Σ55 (756)[11-2] symmetric tilt grain boundary in fcc Ir | PBEsol with spin–orbit coupling + Landauer transport (remark: the same calculation in r2SCAN missed its lab check) | AR: 0.509 fΩ m² | average probability of electron reflection: 48.3 % | Landauer conductance per unit area: 0.9484 ×10¹⁵ S/m²